First-principles data

1. TlGaTe₂ [I4/mcm, #140], -4.5% uniaxial strain along [001]: LDA energy relative to the unstrained cell 12.30 meV/atom, uniaxial stress, positive in tension -3.031 GPa